Computed values

At the r²SCAN+rVV10 level, the reaction AlCl3(g) → AlCl2* + Cl* (dissociative adsorption; AlCl2 goes to the N atom and Cl to the Al atom) at two bonded surface atoms (bare Al and bare N) on pristine AlN(11-20) (in-plane supercell area of 1.07 nm²) shows a length of the new Al-N bond in the product of 2.00 Å and a length of the new Cl-Al bond in the product of 2.14 Å.